compound & symmetry & system & method & result \\
\hline
Zr5SSe9 & P3m1 & at 3 GPa & HISS & computed direct gap E$_{g}$,dir 1.776 eV \\
monoclinic Mg$_{3}$CdHgSeTe$_{4}$ & Cm & - & DD-RSH-CAM & computed direct gap E$_{g}$,dir 2.323 eV \\
tetragonal Au$_{3}$Bi intermetallic & I4/mmm & - & r2SCAN & density of states within about 0.2 eV of the Fermi energy 0.383 states/eV per atom; average Fermi velocity 7.681 10⁵ m/s \\
monoclinic bismuth tantalum sulfide BiTaS$_{4}$ & P2/m & - & HSE06+D3(BJ) & bulk modulus B$_{0}$ 44 GPa \\